TiSn$_{3}$Ge$_{8}$Te$_{12}$ [Cm]; r²SCAN+rVV10; shear modulus 23 GPa; modulus of elasticity 58 GPa
CsAsSe3 [P21], (001) surface; r²SCAN (remark: on (001), next to Cs and Se); DFT-r2SCAN reaction barrier for H$_{2}$ dissociation from the adsorbed molecular precursor 1.30 eV; r2SCAN H$_{2}$(g) dissociative chemisorption barrier 1.245 eV; r2SCAN saddle-point energy for H$_{2}$ dissociation 1.25 eV
platinum pernitride(2 0 1) surface [Pa-3]; r²SCAN+rVV10 (remark: perhaps lowered by a distortion); specific surface energy 2.52 J/m^2
YIrZn$_{2}$(0 0 1) surface [Cmcm]; r²SCAN; E$_{vac}$ − E$_{F}$ 4.07 eV
Ag$_{2}$Ga$_{2}$Se$_{3}$S [C2]; r²SCAN+rVV10; minimum anti-site pair energy 1.53 eV
barium tetragermanate [C2]; r²SCAN; formation energy from the elements -2.07 eV/atom
Ca$_{4}$AuZn$_{3}$ [P4/mmm]; r²SCAN; shear modulus 24 GPa; modulus of elasticity 60 GPa
La5Ir2 [C2/c]; r²SCAN; shear modulus 13 GPa; modulus of elasticity 37 GPa
Mn6Au(P3O10)(P2O7)2 [P21/m]; r²SCAN+U; computed band gap 3.61 eV
Zr2V3Ni [P63/mmc], (11-20) surface; r²SCAN; E$_{vac}$ − E$_{F}$ 3.77 eV
Sr2ScGaO5 [Ima2]; HSE06; computed band gap 4.51 eV
wolframite-type indium vanadate; r²SCAN; density ρ 5.79 g/cm^3; energy relative to competing phases 57 meV per atom; cohesive energy E$_{c}$ 5.30 eV/atom; vs measured: InVO4 (phase not stated): density 4.61 g/cm³ (crystalline phase)
Mn$_{5}$FeCo$_{6}$(0 1 0) surface [Cmmm]; r²SCAN; E$_{vac}$ − E$_{F}$ 4.39 eV
Sc$_{2}$NbCrC$_{3}$ [Cmcm]; r²SCAN; volume per atom 12.7 Å3/atom
cubic zirconium nitride; r²SCAN with the RPA's correction; RPA-corrected average energy of a set of vacancies 1.51 eV
NiPdTe(1 0 2) surface [P4/nmm], no spin; r²SCAN (remark: perhaps lowered by a distortion); specific surface energy 0.51 J/m^2
ZrNb2C3 [Immm]; r²SCAN; density ρ 7.35 g/cm^3; energy relative to competing phases 16 meV per atom; cohesive energy E$_{c}$ 7.67 eV/atom; N(E$_{F}$) 0.31 per eV per atom
MgZrN2 [I41/amd], N vacancy; r²SCAN, against HSE06's band edges; depth ΔE of the deepest defect level from the closer of E$_{c}$ and E$_{v}$ 0.75 eV
Mn$_{5}$Al [P-3m1]; r²SCAN; bulk elastic modulus 79 GPa
Mn$_{2}$FeAl$_{3}$ [P4/mmm]; r²SCAN; net magnetization 0.50 Bohr magnetons per atom
Ba$_{3}$FeSbO$_{7}$ [Cmcm]; harmonic phonons (r²SCAN+U, with PBEsol+U's Born charges); minimum Γ-point optical phonon frequency using r2SCAN with a Hubbard U correction (imaginary modes negative) 74 cm-1; max. phonon frequency at q = 0 (r2SCAN+U, without NAC) 692 cm-1; lowest vibrational frequency among modes that double the unit cell (r2SCAN with Hubbard U, negative for an unstable mode) 34 cm-1; frequency of the most unstable phonon mode from r²SCAN+U (negative, or 0 if all modes are stable) 0 cm-1; highest r2SCAN+U phonon frequency 692 cm-1; centroid of the r2SCAN+U phonon DOS 284 cm-1
GdNiGa$_{2}$ [Cmmm]; r²SCAN; formation energy from the elements -0.67 eV/atom
SrCa$_{3}$Ni$_{4}$(SO$_{4}$)$_{8}$(1 1 -1) surface [C2]; PBEsol (remark: may be polar); specific surface energy 0.50 J/m^2
HfTa$_{2}$B$_{2}$ [Immm]; r²SCAN; formation energy from the elements -0.51 eV/atom